formula	symmetry	theory	result
Al2Ge3Y2	#12	r²SCAN	interband contribution to ε2 at 3 eV 17; interband contribution to ε2 at 5 eV 11
Al9CaRh2	#191	r²SCAN	interband contribution to ε2 at 0.5 eV 12; interband contribution to ε2 at 0.75 eV 20; interband contribution to ε2 at 1 eV 18; interband contribution to ε2 at 1.25 eV 16; interband contribution to ε2 at 1.5 eV 25; interband contribution to ε2 at 2 eV 33